NaY2OsO6 (P21/c) was studied in r2SCAN shifted to the HSE06 gap, where its direct-transition absorption onset at α = 1 × 10⁴ cm⁻¹ equals 2.86 eV, its calculated excess of the optical onset over the energy gap equals 0.12 eV, its direct-transition absorption onset at α = 10 × 10⁴ cm⁻¹ equals 3.04 eV, its direct absorption coefficient at 589 nm equals 0.00 per μm and its maximum theoretical PV efficiency for a 0.5-micrometer-thick absorber (direct absorption only) equals 5.1 %.
SrRuGa4 (Pmma, No. 51) was studied in r²SCAN, where its R(450 nm) equals 52 %, its R(550 nm) equals 52 %, its R(633 nm) equals 49 % and its R(650 nm) equals 48 %.